Calculated properties

tetragonal Si13C (I-4m2), on the lattice of Ge13C / PBEsol / frequency of the lowest Γ-point optical mode (negative values denote imaginary frequencies) 72.20 cm⁻¹